Computed values

* Pd2AgSb in #225, (110) slab, thickness t = 4.6 Å: AM05 (remark: doubtful: it includes the strain energy of another functional's geometry) specific surface energy 0.98 J m-2
* MgHfAs2 in R3m, (11-20) surface, 9.5 Å film: r2SCAN+SOC (remark: doubtful: it includes the strain energy of another functional's geometry) specific surface energy 1.05 J m-2
* ScNiGa2 in #63, (001) slab, thickness t = 12.8 Å: HSE06 (remark: doubtful: it includes the strain energy of another functional's geometry) specific surface energy 1.88 J m-2
* TaCo2Al5 in I4/mmm, (100) surface, 7.8 Å film: HSE03 (remark: doubtful: it includes the strain energy of another functional's geometry) specific surface energy 2.37 J m-2
* ordered Cd0.25Hg0.75Te in #160, (11-20) slab, thickness t = 11.5 Å: PBEsol specific surface energy 0.20 J m-2
* ScPd2In7 in #139, (100) slab, thickness t = 9.0 Å: HSE06 (remark: doubtful: it includes the strain energy of another functional's geometry) specific surface energy 0.86 J m-2
* Ta5Cu4Ge4 in #87, (101) slab, thickness t = 3.4 Å: HSE06 (remark: doubtful: it includes the strain energy of another functional's geometry) specific surface energy 2.29 J m-2
* Ta4FeZn in #124, (101) slab, thickness t = 5.8 Å: r²SCAN specific surface energy 2.74 J m-2
* YNiAl4Ge2 in #166, (11-20) slab, thickness t = 8.1 Å: SevenNet-0 (machine-learned potential) specific surface energy 0.92 J m-2
* Zr3RhCo2Ga3 in #189, (10-10) slab, thickness t = 12.0 Å: r²SCAN specific surface energy 2.24 J m-2
* Ni3Bi2Te2 in #12, (110) slab, thickness t = 11.3 Å: LDA (remark: doubtful: it includes the strain energy of another functional's geometry) specific surface energy 0.76 J m-2
* Mn2Ni4Zn3 in C2/m, (100) surface, 11.2 Å film: r²SCAN (remark: doubtful: it includes the strain energy of another functional's geometry) specific surface energy 1.81 J m-2
* Nb3Si2 in #127, (101) slab, thickness t = 6.2 Å: PBEsol specific surface energy 2.75 J m-2
* Tm2Ni2Al in #71, (100) slab, thickness t = 4.1 Å: PBEsol specific surface energy 1.32 J m-2
* ruthenium diboride in #59, (100) slab, thickness t = 10.0 Å: r²SCAN specific surface energy 2.72 J m-2
* alpha-PbO2-type tin(IV) oxide in #60, (110) slab, thickness t = 11.0 Å: HSE06 specific surface energy 1.38 J m-2
* Sc4Pd2CuIn in #166, (10-10) slab, thickness t = 5.4 Å: PBEsol specific surface energy 1.45 J m-2
* BaGaAl in #187, (11-20) slab, thickness t = 4.4 Å: r2SCAN+D3(BJ)-ATM specific surface energy 0.83 J m-2
* Cd4HgSTe4 in #160, (11-20) slab, thickness t = 4.5 Å: HSE06 specific surface energy 0.15 J m-2
* Ca2Ag in #62, (110) slab, thickness t = 7.1 Å: r²SCAN specific surface energy 0.69 J m-2
* MgYAu2Zn2 in #164, (11-20) slab, thickness t = 4.4 Å: HSEsol (remark: doubtful: it includes the strain energy of another functional's geometry) specific surface energy 1.22 J m-2
* ZrTiN2 in P-3m1, (10-10) surface, 3.6 Å film: LDA (remark: doubtful: it includes the strain energy of another functional's geometry) specific surface energy 3.15 J m-2
* Ni2CuSn4 in #166, (10-11) slab, thickness t = 3.6 Å: HISS (remark: doubtful: it includes the strain energy of another functional's geometry) specific surface energy 0.86 J m-2
* Fe7GaAl4 in #164, (10-10) slab, thickness t = 10.5 Å: LDA (remark: doubtful: it includes the strain energy of another functional's geometry) specific surface energy 2.73 J m-2